First-principles data

According to r2SCAN + T-matrix, interstitial H in 4H-SiC [P63mc] (4H polytype, charge +1) (remark: not checked against measurements; the defect's scattering is probably a little low; a weak resonance can come from the cell's size; rough, as an atom is too loosely held to be harmonic) has a frequency of resonant phonon scattering of 4.1 THz.